{"formula": "orthorhombic Cs2AuBi (100) surface", "sg": "Cmcm", "xc": "DFT (r2SCAN)", "ionization energy [eV]": 1.6}